Calculated properties

Compound, Space group, Functional, Density of states at the Fermi level with spin-orbit coupling [per eV per atom]
La6IrIn2, P-62m, r²SCAN, 1.08